DFT results

r2SCAN+D4 run on LiCu₃O₂ in R3̄m, rhombohedral finished: electron band mass = 1.28 mₑ
DFT (PBE) run on In₈TeSeS₆ in Cm, monoclinic, -1.5% isotropic strain within the (010) plane (remark: doubtful: the result may have an error that comes from the set-up or the analysis) finished: electron band mass = 0.35 mₑ
DFT (LDA) run on PbZnS2 in Cm (remark: doubtful) finished: electron band mass = 0.19 mₑ
DFT (LDA) run on YScAl2O6 in P-3m1 finished: electron band mass = 0.44 mₑ
DFT (PBE) run on Cd₆SeSTe₄ in P3, trigonal, +2.4% [11̄00] uniaxial strain finished: electron band mass = 0.06 mₑ
rVV10 run on ReCu₂Cl₆ in R3̄, rhombohedral (remark: not the ground state; doubtful) finished: electron band mass = 1.35 mₑ
DFT (r2SCAN) run on PbSrTi₂O₆ in Fm3̄m, cubic finished: electron band mass = 0.65 mₑ
GLLB-SC run on Hf₂ZrTiO₈ in Cm, monoclinic, -3% isotropic strain within the (010) plane finished: electron band mass = 1.33 mₑ
DFT (PBE) run on Ge₃SnTi₂O₉ in P4/mmm, tetragonal finished: electron band mass = 0.30 mₑ
DFT (PBE) run on La3YO6 in Cm finished: electron band mass = 1.32 mₑ
DFT (PBEsol) run on hafnium(IV) sulfide, free-standing 2D crystal finished: electron band mass = 0.40 mₑ
DFT (PBEsol) run on orthorhombic tridymite (silicon(IV) oxide) in C222₁, orthorhombic, +1.5% [010] uniaxial strain finished: electron band mass = 0.56 mₑ [expt.: SiO2 (amorphous): electron mass = 0.5 m_e (film, tunnelling effective mass, thermally grown thin oxide, Fowler-Nordheim tunnelling)]